DFT results

Q: What does DFT-PBEsol give for Cs$_{3}$F$_{6}$Sc in I4/m?
A: The directionally averaged hole effective mass (harmonic mean) is 4.900 m0 and the highest Gamma-point phonon wavenumber of the calculated cell is 485.9 cm⁻¹.

Task: estimate the DFT-PBEsol result for InO$_{4}$P in I-4 (remark: doubtful).
Answer: directionally averaged hole effective mass (harmonic mean) 4.335 m0

Q: What does PBEsol+SOC give for Al$_{3}$AsBP$_{3}$ in P3m1?
A: The directionally averaged hole effective mass (harmonic mean) is 0.327 m0.

Task: estimate the r²SCAN+rVV10+SOC result for CsInBr2 in R-3m (remark: doubtful).
Answer: directionally averaged hole effective mass (harmonic mean) 1.526 m0

Q: What does DFT (r2SCAN) give for Zn4SSeTe2 in I-42m, no. 121?
A: The directionally averaged hole effective mass (harmonic mean) is 0.269 m0.

Q: What does PBEsol+D3(BJ) give for Ba4CuAuO4Cl2 in C2/m (remark: doubtful)?
A: The directionally averaged hole effective mass (harmonic mean) is 8.401 m0.

Q: What does SOGGA11 give for F$_{6}$GeLiRb in P312 (remark: doubtful)?
A: The directionally averaged hole effective mass (harmonic mean) is 9.131 m0.

Q: What does DFT-PBEsol give for Cd2HgMg2S5 in R3m?
A: The directionally averaged hole effective mass (harmonic mean) is 0.379 m0.

Q: What does DFT-PBEsol give for Rb4HgP2 in R-3m?
A: The directionally averaged hole effective mass (harmonic mean) is 1.767 m0, the G$_{Hill}$ is 7.65 GPa, the Young's modulus (Voigt–Reuss–Hill average) is 19.80 GPa, the elastic constant C$_{11}$ is 27.62 GPa and the elastic constant C$_{12}$ is 10.23 GPa.

Task: estimate the DFT (r2SCAN) result for BKMgO$_{3}$ in C2/c (remark: doubtful).
Answer: directionally averaged hole effective mass (harmonic mean) 2.932 m0

Task: estimate the DFT (r2SCAN) result for Sr2ZrPbO6 in P21/c (remark: doubtful).
Answer: directionally averaged hole effective mass (harmonic mean) 1.202 m0

Task: estimate the SCAN+rVV10 result for Hf$_{2}$S$_{4}$Se$_{4}$TiZr in P1.
Answer: directionally averaged hole effective mass (harmonic mean) 0.278 m0

Task: estimate the rev-vdW-DF2 result for NOV in I4$_{1}$md.
Answer: directionally averaged hole effective mass (harmonic mean) 0.358 m0

Task: estimate the DFT (r2SCAN) result for AuCl$_{2}$Li in I-42d.
Answer: directionally averaged hole effective mass (harmonic mean) 2.929 m0

Task: estimate the DFT (LDA) result for CdCu$_{2}$GeS$_{3}$Se in Cm (remark: doubtful: the gap is so narrow that the bands may be inverted).
Answer: directionally averaged hole effective mass (harmonic mean) 0.439 m0

Task: estimate the DFT (r2SCAN) result for AsMg$_{4}$P$_{7}$Sr in P1.
Answer: directionally averaged hole effective mass (harmonic mean) 0.623 m0, highest Gamma-point phonon wavenumber of the calculated cell 520.5 cm⁻¹ and energy relative to the composition-weighted average of Sr$_{5}$AsP$_{7}$ and Mg$_{5}$AsP$_{7}$ in their Cm forms 12.76 meV atom⁻¹

Task: estimate the MS0 result for AgAsCO in P2$_{1}$/m.
Answer: directionally averaged hole effective mass (harmonic mean) 0.461 m0

Q: What does SCAN+rVV10 give for AsO$_{4}$Sb in I4$_{1}$/a?
A: The directionally averaged hole effective mass (harmonic mean) is 1.051 m0.

Task: estimate the DFT (LDA) result for Al$_{2}$GaN$_{4}$Sc in Cm.
Answer: directionally averaged hole effective mass (harmonic mean) 2.134 m0

Task: estimate the AM05 result for Br$_{6}$CdRb$_{2}$Sn in R3.
Answer: directionally averaged hole effective mass (harmonic mean) 0.729 m0

Q: What does DFT (r2SCAN) give for Ca$_{4}$SeTe$_{3}$ in Cmmm?
A: The directionally averaged hole effective mass (harmonic mean) is 0.392 m0.

Task: estimate the DFT (r2SCAN) result for AlGaN$_{3}$Y in P6$_{3}$mc.
Answer: directionally averaged hole effective mass (harmonic mean) 1.261 m0

Q: What does rVV10 give for C2FNO in P-1 (remark: doubtful)?
A: The directionally averaged hole effective mass (harmonic mean) is 7.373 m0.

Task: estimate the HSE06+D3(BJ) result for BiIn$_{2}$SbSe$_{4}$Te$_{2}$ in Cm.
Answer: directionally averaged hole effective mass (harmonic mean) 0.372 m0 and energy relative to the composition-weighted average of InSbSe$_{2}$Te and InBiSe$_{2}$Te in their P3m1 forms -0.178 meV atom⁻¹

Q: What does DFT (LDA) give for Na3BiS4 in I-43m?
A: The directionally averaged hole effective mass (harmonic mean) is 0.989 m0.

Task: estimate the DFT (LDA) result for HfO$_{10}$V$_{2}$W in P4 (remark: doubtful).
Answer: directionally averaged hole effective mass (harmonic mean) 0.592 m0

Q: What does DFT-PBEsol give for Sr6SiO8 in Fm-3m?
A: The directionally averaged hole effective mass (harmonic mean) is 1.243 m0, the G$_{Hill}$ is 61.13 GPa, the Young's modulus (Voigt–Reuss–Hill average) is 152.4 GPa, the elastic constant C$_{11}$ is 190.3 GPa and the elastic constant C$_{12}$ is 55.09 GPa.

Q: What does DFT (LDA) give for Cl$_{6}$Cs$_{2}$Po in Fm-3m?
A: The directionally averaged hole effective mass (harmonic mean) is 2.379 m0.

Q: What does PBEsol+D3(BJ) give for Cl$_{2}$F$_{4}$Rb$_{2}$S in I4/m?
A: The directionally averaged hole effective mass (harmonic mean) is 2.166 m0.

Q: What does TASK give for AlAsCdS in R3m?
A: The directionally averaged hole effective mass (harmonic mean) is 0.344 m0.

Q: What does DFT (r2SCAN) give for Sc2VPO8 in I-4m2?
A: The directionally averaged hole effective mass (harmonic mean) is 5.195 m0, the highest Gamma-point phonon wavenumber of the calculated cell is 1036 cm⁻¹ and the energy relative to the composition-weighted average of ScVO$_{4}$ and ScPO$_{4}$ in their I41/amd forms is 8.478 meV atom⁻¹.

Task: estimate the DFT-PBEsol result for Rb2TlSbO4 in Imm2 (remark: doubtful).
Answer: directionally averaged hole effective mass (harmonic mean) 1.167 m0